Within GGA-PBE, a neutral Mo-on-W antisite in NbWMoSi6 (I4mm) (36-atom cell, from the pure elements) is found to have a formation energy of -0.4 eV.

MoFeAl (I4mm) was studied in GGA-PBEsol, where its density of states within about 0.2 eV of the Fermi level equals 0.729 states/eV per atom, its mean Fermi velocity equals 2.927 10⁵ m/s, its shear modulus (Hill average) equals 114.0 GPa, its Young's modulus (Hill average) equals 290.9 GPa, its elastic constant C11 equals 348.9 GPa and its elastic constant C12 equals 126.4 GPa.